Computed values

formula & method & remark & result \\
\hline
InGaSb$_{2}$(100) [P-4m2] [zincblende (110)] with a CdSe(110) [F-43m] overlayer, coincidence cell 3 & DFT-HSE06 & this method missed its lab check & band offset VBM(CdSe) − VBM(InGaSb$_{2}$) -1.55 eV; band offset CBM(CdSe) − CBM(InGaSb$_{2}$) -0.27 eV \\
BaSiO$_{3}$(001) [P2$_{1}$2$_{1}$2$_{1}$]/CuGaTe$_{2}$(110) [I-42d] junction & r²SCAN+rVV10 & - & work of separation 0.38 J m-2; shortest nearest-neighbour distance across the interface 1.92 angstrom; interfacial dipole energy -1.61 eV \\
PtSi(011) [Pnma]/YOF(01-12) [R-3m] junction & r²SCAN+rVV10 & this method failed a lab check: work of separation & work of separation 1.10 J m-2 \\
Tl(10-10) [P6$_{3}$/mmc] on top of KF(100) [Fm-3m] & r²SCAN+rVV10 with HSE06 band edges & this method failed a lab check: a barrier's change between two metals on one substrate & electron Schottky barrier 3.27 eV; hole Schottky barrier 5.13 eV \\